PBEsol gives CrNi3 intermetallic [#47] (+1.5% biaxial strain in the (001) plane) a d_max from Ni to its first coordination shell of 2.489 Å and a strain perpendicular to the (001) plane of -1.013 %.

PBEsol gives potassium ruthenium oxide (KRuO3) [#221] a Poisson's ratio (Hill) of 0.267, a longitudinal sound speed in the polycrystalline material of 7.731 km s⁻¹, a transverse wave speed cT in a polycrystalline solid of 4.359 km s⁻¹ and an elastic-constant Debye temperature TD of 640.3 K.

PBEsol+DMFT predicts that TiCo2Sn intermetallic [#123] (-0.5% biaxial strain in the (001) plane) has a maximum dynamically screened moment of a d shell in the paramagnetic state of 0.449 μ_B, a maximum instantaneous local moment of a d shell of 1.601 μ_B and a quasiparticle mass renormalisation of 1.733.

r²SCAN gives Ti4Mn3Pd [P4/mmm] (+0.8% uniaxial strain along [110]) (remark: doubtful) a volume per atom of 14.1 Å3/atom.

PET-OMat-S (machine-learned potential) gives VWCr4 intermetallic [#51] a volume per atom of 12.8 Å3/atom.

HSE06 predicts that indium gallium aluminum antimonide (In2Ga3Al3Sb8) [#156] has an enthalpy of formation of -0.23 eV atom⁻¹.

LDA gives rubidium manganese phosphide (RbMnP) [#129] a net magnetization of 0.57 Bohr magnetons per atom.

r²SCAN predicts that calcium fluoride (CaF2) [#194] (at 4 GPa) has a calculated VBM–CBM gap of 7.11 eV. In the lab, CaF2 (fluorite, Fm-3m) at ambient pressure shows a band gap of 12.11 eV (298 K).